First-principles data

amorphous Zn66Hf17Sn17 oxide; r2SCAN+rVV10 (remark: a learned potential made the glass; this method failed its lab check; its conductivities tend to be low); AF thermal conductivity at 600 K: 0.924 W/(m K)
a-Zn$_{29.4}$In$_{16.5}$O$_{54.1}$; r2SCAN+rVV10 (remark: a learned potential made the glass; this method failed its lab check; its conductivities tend to be low); AF thermal conductivity at 100 K: 0.463 W/(m K); AF thermal conductivity at 150 K: 0.590 W/(m K); AF thermal conductivity at 200 K: 0.675 W/(m K); AF thermal conductivity at 250 K: 0.731 W/(m K); AF thermal conductivity at 400 K: 0.815 W/(m K); AF thermal conductivity at 500 K: 0.839 W/(m K)
a-Sn$_{10.5}$In$_{10.1}$Zr$_9$Ga$_{6.5}$O$_{63.9}$; r2SCAN+rVV10 (remark: a learned potential made the glass; this method failed its lab check; its conductivities tend to be low); AF thermal conductivity at 100 K: 0.453 W/(m K); AF thermal conductivity at 150 K: 0.618 W/(m K); AF thermal conductivity at 200 K: 0.735 W/(m K); AF thermal conductivity at 250 K: 0.817 W/(m K); AF thermal conductivity at 400 K: 0.945 W/(m K); AF thermal conductivity at 500 K: 0.984 W/(m K)
a-Si$_{27.7}$Zr$_{5.7}$O$_{66.7}$; r2SCAN+rVV10 (remark: a learned potential made the glass; this method failed its lab check; its conductivities tend to be low); AF thermal conductivity at 100 K: 0.433 W/(m K); AF thermal conductivity at 150 K: 0.589 W/(m K); AF thermal conductivity at 200 K: 0.694 W/(m K); AF thermal conductivity at 250 K: 0.770 W/(m K); AF thermal conductivity at 400 K: 0.907 W/(m K); AF thermal conductivity at 500 K: 0.956 W/(m K)
a-Si$_{25.3}$Al$_{15.5}$O$_{29.6}$N$_{29.6}$; r2SCAN+rVV10 (remark: a learned potential made the glass; this method failed its lab check; its conductivities tend to be low); AF thermal conductivity at 100 K: 0.494 W/(m K); AF thermal conductivity at 150 K: 0.784 W/(m K); AF thermal conductivity at 200 K: 1.00 W/(m K); AF thermal conductivity at 250 K: 1.17 W/(m K); AF thermal conductivity at 400 K: 1.45 W/(m K); AF thermal conductivity at 500 K: 1.55 W/(m K)
a-Hf$_{19.6}$La$_{11.1}$Sc$_{7.7}$O$_{49.9}$N$_{11.7}$; r2SCAN+rVV10 (remark: a learned potential made the glass; this method failed its lab check; its conductivities tend to be low); AF thermal conductivity at 100 K: 0.393 W/(m K); AF thermal conductivity at 150 K: 0.536 W/(m K); AF thermal conductivity at 200 K: 0.641 W/(m K); AF thermal conductivity at 250 K: 0.715 W/(m K); AF thermal conductivity at 400 K: 0.831 W/(m K); AF thermal conductivity at 500 K: 0.865 W/(m K)
a-Sn$_{26.4}$In$_{8.3}$O$_{65.3}$; r2SCAN+rVV10 (remark: a learned potential made the glass; this method failed its lab check; its conductivities tend to be low); AF thermal conductivity at 600 K: 0.965 W/(m K)
a-Hf$_{21.6}$Mg$_{15.2}$Sr$_{3.2}$O$_{56.3}$N$_{3.6}$; r2SCAN+rVV10 (remark: a learned potential made the glass; this method failed its lab check; its conductivities tend to be low); AF thermal conductivity at 600 K: 0.955 W/(m K)
a-Ti$_{13.9}$Al$_{13.1}$Hf$_{8.5}$O$_{64.5}$; r2SCAN+rVV10 (remark: a learned potential made the glass; this method failed its lab check; its conductivities tend to be low); AF thermal conductivity at 600 K: 1.23 W/(m K)
amorphous Si62Sr32Al6 oxide; r2SCAN+rVV10 (remark: a learned potential made the glass; this method failed its lab check; its conductivities tend to be low); AF thermal conductivity at 100 K: 0.375 W/(m K); AF thermal conductivity at 150 K: 0.486 W/(m K); AF thermal conductivity at 200 K: 0.562 W/(m K); AF thermal conductivity at 250 K: 0.616 W/(m K); AF thermal conductivity at 400 K: 0.714 W/(m K); AF thermal conductivity at 500 K: 0.751 W/(m K)
a-W$_{13.2}$Pb$_{11.8}$Te$_{7.9}$O$_{67.1}$; r2SCAN+rVV10 (remark: a learned potential made the glass; this method failed its lab check; its conductivities tend to be low); AF thermal conductivity at 100 K: 0.250 W/(m K); AF thermal conductivity at 150 K: 0.307 W/(m K); AF thermal conductivity at 200 K: 0.347 W/(m K); AF thermal conductivity at 250 K: 0.376 W/(m K); AF thermal conductivity at 400 K: 0.427 W/(m K); AF thermal conductivity at 500 K: 0.445 W/(m K)
amorphous gallium-germanium-sulfur (14 at.% Ga, 11 at.% Ge and 75 at.% S); r2SCAN+rVV10 (remark: a learned potential made the glass; this method failed its lab check; its conductivities tend to be low); AF thermal conductivity at 100 K: 0.160 W/(m K); AF thermal conductivity at 150 K: 0.177 W/(m K); AF thermal conductivity at 200 K: 0.185 W/(m K); AF thermal conductivity at 250 K: 0.189 W/(m K); AF thermal conductivity at 400 K: 0.194 W/(m K); AF thermal conductivity at 500 K: 0.196 W/(m K)
amorphous arsenic-antimony-selenium (14 at.% As, 25 at.% Sb and 61 at.% Se); r2SCAN+rVV10 (remark: a learned potential made the glass; this method failed its lab check; its conductivities tend to be low); AF thermal conductivity at 100 K: 0.147 W/(m K); AF thermal conductivity at 150 K: 0.156 W/(m K); AF thermal conductivity at 200 K: 0.159 W/(m K); AF thermal conductivity at 250 K: 0.161 W/(m K); AF thermal conductivity at 400 K: 0.163 W/(m K); AF thermal conductivity at 500 K: 0.164 W/(m K)
amorphous Hf60Y16Zr16Mg8 oxide; r2SCAN+rVV10 (remark: a learned potential made the glass; this method failed its lab check; its conductivities tend to be low); AF thermal conductivity at 600 K: 1.02 W/(m K)
a-Bi$_{27.6}$Ba$_{15.5}$O$_{56.9}$; r2SCAN+rVV10 (remark: a learned potential made the glass; this method failed its lab check; its conductivities tend to be low); AF thermal conductivity at 600 K: 0.447 W/(m K)
amorphous Zn74Si26 oxide; r2SCAN+rVV10 (remark: a learned potential made the glass; this method failed its lab check; its conductivities tend to be low); AF thermal conductivity at 100 K: 0.410 W/(m K); AF thermal conductivity at 150 K: 0.513 W/(m K); AF thermal conductivity at 200 K: 0.578 W/(m K); AF thermal conductivity at 250 K: 0.623 W/(m K); AF thermal conductivity at 400 K: 0.698 W/(m K); AF thermal conductivity at 500 K: 0.723 W/(m K)
a-Ta$_{14.9}$Ti$_9$Nb$_6$O$_{70.1}$; r2SCAN+rVV10 (remark: a learned potential made the glass; this method failed its lab check; its conductivities tend to be low); AF thermal conductivity at 100 K: 0.379 W/(m K); AF thermal conductivity at 150 K: 0.519 W/(m K); AF thermal conductivity at 200 K: 0.618 W/(m K); AF thermal conductivity at 250 K: 0.691 W/(m K); AF thermal conductivity at 400 K: 0.815 W/(m K); AF thermal conductivity at 500 K: 0.856 W/(m K)
a-Hf$_{19.3}$Ba$_{9.3}$Si$_7$Zr$_{3.1}$O$_{47.8}$N$_{13.5}$; r2SCAN+rVV10 (remark: a learned potential made the glass; this method failed its lab check; its conductivities tend to be low); AF thermal conductivity at 600 K: 0.663 W/(m K)
a-Zr$_{31.7}$Ba$_{5.6}$O$_{50.2}$N$_{12.5}$; r2SCAN+rVV10 (remark: a learned potential made the glass; this method failed its lab check; its conductivities tend to be low); AF thermal conductivity at 600 K: 0.984 W/(m K)
a-Hf$_{20.7}$Al$_{10.2}$Zr$_{4.2}$O$_{65}$; r2SCAN+rVV10 (remark: a learned potential made the glass; this method failed its lab check; its conductivities tend to be low); AF thermal conductivity at 600 K: 1.04 W/(m K)
a-Ta$_{15.4}$Ti$_{8.7}$La$_8$O$_{67.9}$; r2SCAN+rVV10 (remark: a learned potential made the glass; this method failed its lab check; its conductivities tend to be low); AF thermal conductivity at 600 K: 0.866 W/(m K)
a-Zr$_{38.5}$O$_{30.8}$N$_{30.8}$; r2SCAN+rVV10 (remark: a learned potential made the glass; this method failed its lab check; its conductivities tend to be low); AF thermal conductivity at 100 K: 0.487 W/(m K); AF thermal conductivity at 150 K: 0.688 W/(m K); AF thermal conductivity at 200 K: 0.830 W/(m K); AF thermal conductivity at 250 K: 0.929 W/(m K); AF thermal conductivity at 400 K: 1.08 W/(m K); AF thermal conductivity at 500 K: 1.13 W/(m K)
amorphous boron-carbon-nitrogen (26 at.% B, 65 at.% C and 9 at.% N, 2.812 g/cc); r2SCAN+rVV10 (remark: a learned potential made the glass; this method failed its lab check; its conductivities tend to be low); AF thermal conductivity at 100 K: 0.459 W/(m K); AF thermal conductivity at 150 K: 0.884 W/(m K); AF thermal conductivity at 200 K: 1.32 W/(m K); AF thermal conductivity at 250 K: 1.72 W/(m K); AF thermal conductivity at 400 K: 2.55 W/(m K); AF thermal conductivity at 500 K: 2.87 W/(m K)
amorphous Si66Ba34 oxide; r2SCAN+rVV10 (remark: a learned potential made the glass; this method failed its lab check; its conductivities tend to be low); AF thermal conductivity at 100 K: 0.312 W/(m K); AF thermal conductivity at 150 K: 0.398 W/(m K); AF thermal conductivity at 200 K: 0.459 W/(m K); AF thermal conductivity at 250 K: 0.503 W/(m K); AF thermal conductivity at 400 K: 0.586 W/(m K); AF thermal conductivity at 500 K: 0.617 W/(m K)